Simulation summary

quartz (silicon dioxide) (space group P3221, No. 154), H-H pair (H_i–H_i), most favourable atomic arrangement for each defect charge
functional: HSE06
remark: not checked against measurements
relaxation volume (charge 0): 15.3 Å³
slope of the formation energy with tensile biaxial strain in the (001) plane (charge 0): -57 meV/%
slope of the formation energy with tensile strain under uniaxial stress along [100] (charge 0, minimum over orientations): -40 meV/%
slope of the formation energy with tensile strain under uniaxial stress along [100] (charge 0, maximum over orientations): -21 meV/%

NH2/NH3-terminated AlN(0001) (3:1, one adsorbate on each top Al atom), Cl atom (in Cl3Si; bonded to Si; one of 3 alike) of reacted SiCl4 (split into Cl3H2NSi (with NH2 from the slab, with no bond to the surface) and Cl (on Al)), adsorbed at an areal density of 1.00/nm²
functional: PBEsol ΔSCF on r2SCAN+rVV10 geometries
remark: not checked against measurements; the slab has an unscreened polarization field; other products may be lower
core-level Cl 2p3/2 binding-energy shift (relative to Cl bonded to Si in gaseous SiCl4): -2.04 eV

β-silicon nitride, Ge-for-Si substitution, q = -2, Ge displaced from the lattice site on relaxation, similar to a vacancy–interstitial complex
functional: r2SCAN
distance from Ge to N (the nearest N among the neighbors of Ge and of its starting site): 1.95 Å
stretching force constant between Ge and N (the nearest N among the neighbors of Ge and of its starting site): 9.5 eV/Å²
distance from Ge to N (the 2nd to 3rd nearest N among the neighbors of Ge and of its starting site): 2.01 Å
stretching force constant between Ge and N (the 2nd to 3rd nearest N among the neighbors of Ge and of its starting site): 6.6 eV/Å²
distance from Ge to N (the 4th nearest N among the neighbors of Ge and of its starting site): 3.44 Å
stretching force constant between Ge and N (the 4th nearest N among the neighbors of Ge and of its starting site): -0.6 eV/Å²

shorted metal/Al0.67Sc0.33N/metal structure ((0001)-oriented wurtzite film, Zr(0001) electrodes), 8 cation layers thick, ordered alloy with zigzag minority-cation chains, hcp Zr strained to match the film, single domain
functional: TASK on r2SCAN+rVV10 geometries
remark: the same calculation in HSE06 missed its lab check; an interface reacted
electron barrier (interface that the polarization points away from): 0.51 eV
electron barrier (interface that the polarization points toward): 0.52 eV
hole barrier (interface that the polarization points away from): 3.37 eV
hole barrier (interface that the polarization points toward): 3.36 eV